| Formula | System | Method | Minimum Ru–Ru bond length, adsorbate to surface [Å] |
|---|---|---|---|
| tricarbonyl(1,3-cyclohexadiene)ruthenium adsorbed on Ru(0001), with a quarter layer of O in hcp hollows (2×2) | coverage 0.99 per nm², intact | vdW-DF2 | 2.84 |